DFT results

Formula; Symmetry; Theory; Average volume per atom [Å³ per atom]
CuSbSe2; No. 71; PBE+D3(BJ); 26.8